a shorted capacitor of tetragonal (P4mm) KNbO3 (001) between V(001) electrodes, 17 cation planes thick, ending in KO, bcc V strained to fit the film, started as one domain, polarity named as it started, at the interface that the polarization points toward by r²SCAN+rVV10 (remark: not checked against measurements; the electrode is strained by up to 5.8%; the film split into two opposed domains, so its polarization and field are only means) -> interfacial O–V contact density (O in the film, V in the electrode) 6.3 per nm², smallest interatomic separation between film-side O and electrode-side V 1.76 Å, mean contact distance between the film's oxygen and the electrode's vanadium atoms 1.76 Å, interfacial K–V contact density (K in the film, V in the electrode) 31.7 per nm², smallest interatomic separation between film-side K and electrode-side V 2.74 Å, mean contact distance between the film's potassium and the electrode's vanadium atoms 3.39 Å